Computed values

Within MACE-MPA-0 (machine-learned potential), PtCoGeSi (Pmn21, orthorhombic) is found to have an average volume per atom of 14.3 Å^3/atom.